Computed values

Q: What does binary-encounter-Bethe (BEB) theory on G0W0 levels//ωB97X-D3(BJ) give for gaseous SiO(OH) (name: hydroxooxosilicon) (remark: not checked against measurements)?
A: The electron ionization (EI) cross-section peak energy is 83 eV.

Q: What does ωB97M-V/SMD//B3LYP-D4 give for the second transition state in the aqueous oxidation of the Ga-P bond of GaCl₂(H₂O)-PH₂ (a cluster model of GaP) by H₂O₂ (3 further explicit waters, etchant at 1 mol/L, multistep oxidation; at this point: Ga-O forms and 3 H transfers)?
A: The bond order (Wiberg) of the Ga–P linkage to the departing fragment is 0.60, the IAO atomic charge at the Ga centre is 0.87 e, the IAO charge on the leaving P is 0.30 e and the Wiberg index of the developing Ga···O bond is 0.39.